First-principles data

[r2SCAN on r2SCAN+rVV10 geometries] adsorbate-free Cu(111), surface Cu atom (bonded to H and 9 Cu, and to Si of the adsorbate; 0.1 Å above the adsorbate-free surface's top heavy atom) beside the adsorbed product of the step SiH2Cl* → SiH2* + Cl* (earlier: SiH2Cl2 dissociates at its bond to Cl), coverage 1.14 × 10¹⁴ cm⁻² (remark: the product may have lower forms): ground-state Bader charge of Cu = 0.06 e, q_Bader(Cu) with the core hole (hole charge included) = 0.57 e